Calculated properties

BaCl2Ga2Ge2Mg3O10 [P2_1/m]
functional: a search for surface states (r²SCAN)
calculated reach of empty surface states into the gap: 0.00 eV
calculated reach of filled surface states into the gap: 0.12 eV
calculated part of the gap that surface states fill: 0.12 eV